Cs3TmBi2Se6 (C2/m) / r2SCAN+rVV10 / density of states effective mass for electrons: 0.69 m0 / CB effective density of states at 300 K: 1.4e+19 per cm³ / energy separation to the next conduction band: 0.92 eV / hole effective mass: 0.91 m0 / effective hole mass for density of states calculations: 3.2 m0 / effective density of states at the valence band edge at 300 K: 1.4e+20 per cm³
CsReBr4 (Pbca) / r2SCAN+rVV10 shifted to the HSE06 gap / calculated absorption onset relative to the band gap: 0.04 eV / direct absorption onset at α = 10 μm⁻¹: 2.61 eV / direct contribution to the absorption coefficient at 589 nm: 0.00 per μm / ideal solar conversion efficiency of a 0.5 micron thick PV cell without phonon-assisted absorption: 7.8 %
RbLiInI3 (P21/m) / r2SCAN+rVV10 / electric field gradient (EFG) Vzz at rubidium nuclei: 1.18 ×10²¹ V/m² / asymmetry parameter of the electric field gradient at Rb: 0.79 / magnitude of CQ(Rb): 3.79 MHz / highest ν_NQR(Rb): 2.09 MHz / electric field gradient (EFG) Vzz at lithium nuclei: -0.037 ×10²¹ V/m² / asymmetry parameter of the electric field gradient at Li: 0.85
Na6Sr3P4S16 (R3m) / DFT-r2SCAN / avg. Bader charge (Na): 0.87 e / avg. Bader charge (Sr): 1.56 e / avg. Bader charge (P): 1.52 e / avg. Bader charge (S): -1.00 e
HfTaMn (Imma) / DFT-r2SCAN / optical absorption per unit volume of a small spherical particle in water between 400 and 700 nm: 11 μm²/μm³ / optical absorption per unit volume of a small spherical particle in water between 700 and 1350 nm: 3.9 μm²/μm³
Rh2Ta9S6 (P-62m) / DFT-r2SCAN / Fermi-level DOS projected onto Rh 4d orbitals (per eV per Rh atom): 0.48 / Fermi-level DOS projected onto Ta 5d orbitals (per eV per Ta atom): 0.52 / Fermi-level DOS projected onto S 3p orbitals (per eV per S atom): 0.053
La2NiCuSi4 (Amm2) / DFT-r2SCAN / elastic shear modulus: 69.1 GPa / elastic modulus (E): 171 GPa / Poisson ratio (ν): 0.23 / density: 5.80 g/cm^3 / bulk modulus (K): 107 GPa / Ranganathan–Ostoja-Starzewski anisotropy index: 0.24
YMnNi4 (Cmmm) / DFT-r2SCAN (remark: metallic, and in good metals electrons carry most of the heat) / bulk/shear modulus ratio: 2.06 / longitudinal wave speed cL: 5.61 km/s / shear-wave speed cs: 3.05 km/s / average speed of sound: 3.40 km/s / TD: 421 K / κL,min: 1.1 W m-1 K-1